First-principles data

Calculations on monoclinic Au2PuBr6 in C2/c, #15 with r²SCAN+rVV10 yield a density of states at the Fermi level with spin-orbit coupling of 0.59 per eV per atom.
Calculations on tetragonal Y2Ni4CuAs3 in P-4m2, #115 with DFT (r2SCAN) yield a formation energy of -0.79 eV atom⁻¹.